DFT results

With r2SCAN, we obtain for AgAsS2 (C2/c, No. 15) a shortest As–S distance of 2.26 Å and a shortest Ag–S distance of 2.67 Å.